Simulation summary

According to HSE06+BSE, K3Nb2O8Sc (P-3m1) has an E_b (lowest direct exciton) of 1.317 eV, a lowest bright exciton energy of 4.470 eV and a BSE refractive index at 589 nm of 1.939.

According to G0W0+BSE, AlAuS2 (P4_2/m) has an E_b (lowest direct exciton) of 0.493 eV and a BSE refractive index at 589 nm of 2.308.

According to HSE06+BSE, palmierite-type barium orthovanadate (4 GPa) has an E_b (lowest direct exciton) of 1.884 eV, a lowest bright exciton energy of 3.814 eV and a BSE refractive index at 589 nm of 2.022.

At the HSE06+BSE level, vacancy-ordered double perovskite cesium zirconium bromide shows an E_b (lowest direct exciton) of 1.720 eV and a lowest bright exciton energy of 2.752 eV.

According to HSE06+BSE, ZnZrF6 (zinc hexafluorozirconate) (R-3) (+1.6% uniaxial deformation along [0001]) has an E_b (lowest direct exciton) of 2.654 eV, a lowest bright exciton energy of 6.573 eV and a BSE refractive index at 589 nm of 1.531.

At the HSE06+BSE level, H4KPt2Rb3 (P-4m2) (uniaxial strain ∥ [100]: -2.4%, transverse dimensions constant) shows an E_b (lowest direct exciton) of 1.308 eV and a lowest bright exciton energy of 1.832 eV.

At the HSE06+BSE level, ordered Mg0.8Zn0.2O (R-3m) (12 GPa) shows an E_b (lowest direct exciton) of 0.719 eV and a BSE refractive index at 589 nm of 1.827.

At the HSE06+BSE level, CsF6GeLi (P312) shows an E_b (lowest direct exciton) of 2.983 eV, a lowest bright exciton energy of 6.475 eV and a BSE refractive index at 589 nm of 1.482.

According to HSE06+BSE, AgF6KTi (P312) (in the KAgZrF6 lattice) has an E_b (lowest direct exciton) of 2.601 eV and a lowest bright exciton energy of 2.226 eV.

At the G0W0+BSE level, FLaO3Se (P-1) (remark: doubtful) shows an E_b (lowest direct exciton) of 1.647 eV, a lowest bright exciton energy of 5.479 eV and a BSE refractive index at 589 nm of 1.718.

At the HSE06+BSE level, C4CuN3 (Ima2) shows an E_b (lowest direct exciton) of 1.332 eV, a lowest bright exciton energy of 3.289 eV and a BSE refractive index at 589 nm of 2.241.

According to HSE06+BSE, Ba3Ga2O9W (P-3m1) (in the Ba3In2WO9 lattice) has an E_b (lowest direct exciton) of 0.545 eV and a BSE refractive index at 589 nm of 2.265.

At the G0W0+BSE level, CaMo2O8Sr (I-4) shows an E_b (lowest direct exciton) of 1.647 eV, a lowest bright exciton energy of 4.539 eV and a BSE refractive index at 589 nm of 1.965.

At the HSE06+BSE level, CaPbF6 (R-3) shows an E_b (lowest direct exciton) of 3.102 eV, a lowest bright exciton energy of 3.446 eV and a BSE refractive index at 589 nm of 1.564.

Experimentally, MgF2 (P42/mnm) has a refractive index of 1.385 (at 546 nm). At the G0W0+BSE level, rutile magnesium fluoride (P4_2/mnm) (starting from the rutile prototype) shows an E_b (lowest direct exciton) of 1.761 eV, a lowest bright exciton energy of 10.54 eV and a BSE refractive index at 589 nm of 1.380.

At the HSE06+BSE level, BrCCuO (Pmn2_1) shows an E_b (lowest direct exciton) of 2.232 eV and a lowest bright exciton energy of 1.754 eV.